crystal; symmetry; case; functional; remark; result
orthorhombic (Pca2_1) Hf0.5Zr0.5O2(001) ferroelectric capacitor with Cu(111) electrodes at zero bias; -; 8 cation planes thick, ordered alloy, fcc Cu strained to fit the film, abrupt single-domain model, polarization counted from cubic fluorite, polarized from bottom to top, with one O moved from the film's outermost layer into the electrode at the top interface, one per 79 Å², neutral cell; r2SCAN+rVV10; this method missed its lab check; E(O moved into electrode) − E(O on its original site) 4.03 eV
initially bare rutile GeO2(110), after replacing 0.9 O per nm² by 2 Br each; -; reaction O(surface) + 2 HBr(g) → 2 Br(surface) + H2O(g), 1.07 nm² cell; rev-vdW-DF2//r2SCAN+rVV10; "not checked against measurements; sensitive to the slab's thickness"; average reaction energy from zero to this coverage -1.16 eV
clean (11-20)-oriented GaN surface; -; neutral As atom on N's site, 1.14 nm² cell; HSE06-D3(BJ)//r2SCAN+rVV10; r2SCAN+rVV10 missed its lab check; "E_seg from atomic layer 5 to the outermost atomic layer (negative if favourable) -3.33 eV; E_seg from atomic layer 5 to atomic layer 2 (negative if favourable) -0.52 eV; ΔE_seg from the 5th to the 3rd atomic layer (negative favours segregation) -0.31 eV; E_seg(5→4) (negative = favourable) -0.07 eV"
gaseous Ge(OH)(dmap); -; name: (1-dimethylamino-2-propoxo)(hydroxo)germanium; binary-encounter-Bethe (BEB) theory on G0W0 levels//ωB97X-D3(BJ); this method missed its lab check; σ_max (total electron-impact ionization) 24.2 Å²
Al(C2H5)3* → Al(C2H5)2* + C2H5* on the (111) face of Al3Sc, Al/Sc-terminated, with 6.9 Cl nm⁻² preadsorbed; -; 1.16 nm² cell; rev-vdW-DF2; "this method missed its lab check on clean surfaces' barriers; the layer rearranges into a higher form than its reference, and a lower one may exist"; Ea from the adsorbed reactant 0.38 eV
Si–O bond cleavage in SiF3-OSi(OH)3 (a cluster model of SiO2) by HF in aqueous solution; -; 1 further explicit water, etchant at 1 mol/L, associative path; r2SCAN-D4/SMD//B3LYP-D4; "this method missed its lab check; the change with temperature is unreliable; rough, as its top isn't a saddle"; log10(k_Eyring/s⁻¹) per bond at 80 °C with 1 mol/L etchant 6.8
β-Si3N4(0001) with 6.0 NH2 and 6.0 NH per nm²; -; reaction N-H* + HfBr4 → N-HfBr3* + HBr (first ligand exchange), 1.50 nm² cell; HSE06-D3(BJ)//r2SCAN+rVV10; not checked against measurements; adsorption energy of the reactant before it reacts (negative values mean binding) -1.49 eV
AlMo3; Pm-3n; migration of the carbon interstitial; RPBE on rescaled r2SCAN geometries; not checked against measurements; "classical energy barrier to three-dimensional migration (no ZPE) 0.60 eV; 3D diffusion barrier with r2SCAN zero-point correction 0.57 eV"